Task: estimate the PBEsol+DMFT result for SnCoLaN (P4/nmm).
Answer: calculated bandgap energy 0.00 eV

Q: What does r²SCAN give for W2Lu2C3 (C2/m)?
A: The calculated bandgap energy is 0.00 eV.

Q: What does LAK give for Al2IrCoBe8 (P-4m2)?
A: The calculated bandgap energy is 0.51 eV.

Task: estimate the HSE result for PbCaK2Cl6 (Fm-3m).
Answer: calculated bandgap energy 5.19 eV

Q: What does HSE give for Ir3Ru13 (P4/mmm)?
A: The calculated bandgap energy is 0.00 eV.

Q: What does HSE give for Pb2Sn2SeTe3 (Cmmm) (at 2 GPa)?
A: The calculated bandgap energy is 0.00 eV.

Task: estimate the DD-RSH-CAM result for Ba2ZnF6 (I4/mmm) (-3% biaxial strain in the (110) plane, other dimensions held).
Answer: calculated bandgap energy 10.99 eV

Q: What does DSH give for Sn2MgO3 (C2/m) (-3% biaxial strain in the (001) plane, other dimensions held)?
A: The calculated bandgap energy is 2.40 eV.

Q: What does TASK give for SnPb4Se2Te3 (R-3m) (+2.25% biaxial strain in the (0001) plane)?
A: The calculated bandgap energy is 0.89 eV.

Task: estimate the HSE result for VTl2SCl5 (I4mm) (on the lattice of Tl2TaSCl5).
Answer: calculated bandgap energy 2.08 eV

Q: What does GGA-PBEsol give for K2PbMo2O8 (R-3m) (on the lattice of Tl2PbMo2O8)?
A: The calculated bandgap energy is 3.40 eV.

Task: estimate the r²SCAN result for Rb2I3BrF2 (Amm2) (Amm2 order with 0% unlike pairs).
Answer: calculated bandgap energy 1.09 eV

Task: estimate the GGA-PBEsol result for Ni4PtFeMn4 (P4mm).
Answer: calculated bandgap energy 0.00 eV

Q: What does HSE12 give for Pb7SiC4 (P3m1)?
A: The calculated bandgap energy is 0.00 eV.

Q: What does HISS give for Mn2GeI6 (C2/m)?
A: The calculated bandgap energy is 3.24 eV.

Task: estimate the sX-LDA result for Cd3Hg2S4Se (I-4m2) (on the lattice of Hg2Mg3S4Se).
Answer: calculated bandgap energy 1.09 eV

Task: estimate the SCAN0 result for BaS (P6_3/mmc) (+4.5% shear strain between [0001] and [11-20]).
Answer: calculated bandgap energy 3.71 eV
Measurements on unstrained BaS (NaCl type, Fm-3m) find a band gap of 3.81 eV (single crystal, 2 K, indirect, X conduction band to Gamma valence band).

Task: estimate the DD-RSH-CAM result for Ti2P2O9 (P2_1/c) (+1.6% uniaxial strain along [010]).
Answer: calculated bandgap energy 7.36 eV

Task: estimate the DFT-LDA result for Ga2Pd4Mg3 (P-3m1) (+2.4% biaxial strain in the (0001) plane).
Answer: calculated bandgap energy 0.00 eV

Q: What does r²SCAN give for AgPd3Hf2 (P4mm)?
A: The calculated bandgap energy is 0.00 eV.

Task: estimate the GGA-PBEsol result for W2NbGe2Si4 (Fmm2) (-2.25% uniaxial strain along [010], other dimensions held).
Answer: calculated bandgap energy 0.00 eV

Task: estimate the HSE03 result for MnCr2ZrO8 (Cm) (on the lattice of TiCr2MnO8).
Answer: calculated bandgap energy 1.41 eV

Task: estimate the HSE result for La2MgSiO6 (R-3).
Answer: calculated bandgap energy 5.60 eV

Task: estimate the HSE result for MgSrSSe (R3m).
Answer: calculated bandgap energy 3.40 eV

Q: What does HSE give for AlB7P6As2 (P3m1)?
A: The calculated bandgap energy is 0.00 eV.

Q: What does M06-2X give for TiZrHf4N4O6 (Cm) (at 4 GPa)?
A: The calculated bandgap energy is 6.42 eV.

Q: What does GW (G₀W₀@r2SCAN) give for AuCl3 (P2_1/c) (at 8 GPa)?
A: The calculated bandgap energy is 2.28 eV.

Task: estimate the HSEsol result for Ga2In3P4As (I-4m2).
Answer: calculated bandgap energy 1.33 eV

Task: estimate the OFR2 result for GaAu6 (R-3).
Answer: calculated bandgap energy 0.00 eV

Q: What does PBEsol+DMFT give for CoTaS5 (Cmcm)?
A: The calculated bandgap energy is 0.00 eV.

Q: What does optB88-vdW give for TlTiBr6 (R-3) (on the lattice of TiInBr6)?
A: The calculated bandgap energy is 0.00 eV.

Q: What does PBEsol+DMFT give for AlRh3Gd2 (R-3m) (remark: 4f levels left out)?
A: The calculated bandgap energy is 0.00 eV.